DFT results

formula; system; theory; remark; isotropic hyperfine parameter a for ²⁷Al [MHz]; ²⁷Al dipolar hyperfine coupling b (A∥ = a_iso + 2b) [MHz]
corundum (alumina); (Cl_O + Ca_Al) complex, charge +2, spin 1, about C1 symmetry, nucleus: Al with 6 O at 1.80 to 2.11 Å, 5.9 Å from the atom with the most spin; DD-PBE0 on HSE06 geometries; the isotropic part lacks core polarization; -14.8; 0.41